| Crystal | Symmetry | Method | Remark | Result |
|---|---|---|---|---|
| MgZn3Se2STe | Cm | mTASK | - | hole mass (harmonic mean over directions) 0.448 m_e |
| MgZn7S5Se3 | P3m1 | r2SCAN+rVV10 | - | hole mass (harmonic mean over directions) 0.445 m_e |
| LaHTeSe | No. 6 | r2SCAN | doubtful | hole mass (harmonic mean over directions) 0.539 m_e |
| As2OSe2 | No. 4 | r2SCAN+D3(BJ) | - | hole mass (harmonic mean over directions) 0.253 m_e; highest zone-centre vibration of the computed cell 749.1 cm⁻¹ |
| InGa3S2Te4 | P1 | PBEsol | - | hole mass (harmonic mean over directions) 0.352 m_e; shear modulus (Hill average) 16.16 GPa; Young's modulus (Hill average) 39.92 GPa; highest zone-centre vibration of the computed cell 362.1 cm⁻¹; energy of mixing from Ga2STe2 and In2STe2 in the Cc structure 2.226 meV/atom; Poisson's ratio (Hill average) 0.235 |
| KB2NbO6 | No. 148 | r2SCAN+D3(BJ) | doubtful | hole mass (harmonic mean over directions) 3.547 m_e |
| Al2MgSe4 | No. 97 | r2SCAN | - | hole mass (harmonic mean over directions) 0.753 m_e |
| Cs4BeSb2 | R-3m | PBEsol | - | hole mass (harmonic mean over directions) 1.147 m_e; shear modulus (Hill average) 4.89 GPa; Young's modulus (Hill average) 12.89 GPa; elastic constant C11 19.11 GPa; elastic constant C12 9.10 GPa |
| ordered CdGe0.5Si0.5As2 | No. 82 | r2SCAN+SOC | - | hole mass (harmonic mean over directions) 0.096 m_e |
| ZrSc2CaO6 | No. 148 | vdW-DF-cx+U+SOC | - | hole mass (harmonic mean over directions) 2.918 m_e |
| Pb4S2SeTe | R3m | PBEsol | doubtful | hole mass (harmonic mean over directions) 0.106 m_e |
| Zn3PI3 | No. 6 | PBEsol+U | - | hole mass (harmonic mean over directions) 0.643 m_e |
| TaFeSrBaO6 | No. 216 | LAK | not the ground state; doubtful | hole mass (harmonic mean over directions) 0.687 m_e |
| Sr2Ca2Zn2P2BiSb | No. 8 | r2SCAN | - | hole mass (harmonic mean over directions) 0.324 m_e |
| Lu2BiSbO6 | R3 | PBEsol | - | hole mass (harmonic mean over directions) 3.423 m_e; shear modulus (Hill average) 29.86 GPa; Young's modulus (Hill average) 71.16 GPa; highest zone-centre vibration of the computed cell 641.8 cm⁻¹; energy of mixing from LuBiO3 and LuSbO3 in the R3c structure 14.94 meV/atom; Poisson's ratio (Hill average) 0.192 |
| CaAg2Cl4 | No. 12 | PBEsol | - | hole mass (harmonic mean over directions) 1.075 m_e; shear modulus (Hill average) 7.11 GPa; Young's modulus (Hill average) 19.33 GPa; Poisson's ratio (Hill average) 0.360; longitudinal speed of sound in a polycrystal 2.939 km/s |
| SnPb5Te6 | No. 12 | PBEsol | - | hole mass (harmonic mean over directions) 0.092 m_e; shear modulus (Hill average) 27.84 GPa; Young's modulus (Hill average) 69.23 GPa; Poisson's ratio (Hill average) 0.243; longitudinal speed of sound in a polycrystal 3.195 km/s |
| AlGaSrS4 | No. 125 | PBEsol | - | hole mass (harmonic mean over directions) 0.877 m_e; shear modulus (Hill average) 23.84 GPa; Young's modulus (Hill average) 59.40 GPa; elastic constant C11 62.20 GPa; elastic constant C12 21.87 GPa; elastic constant C13 18.97 GPa |
| AgCaPO4 | No. 82 | PBEsol | - | hole mass (harmonic mean over directions) 4.670 m_e; shear modulus (Hill average) 7.70 GPa; Young's modulus (Hill average) 22.16 GPa; elastic constant C11 83.08 GPa; elastic constant C12 57.96 GPa |
| SnCuYS3 | No. 11 | r2SCAN | - | hole mass (harmonic mean over directions) 0.801 m_e |
| MgZnPt2O6 | R3 | TASK | - | hole mass (harmonic mean over directions) 1.777 m_e |
| Si3Ge2Sn | No. 44 | TASK | - | hole mass (harmonic mean over directions) 0.145 m_e |
| NaKRbAs | No. 216 | SCAN+rVV10 | - | hole mass (harmonic mean over directions) 0.424 m_e |
| LiYAuAl | F-43m | LDA | - | hole mass (harmonic mean over directions) 0.355 m_e |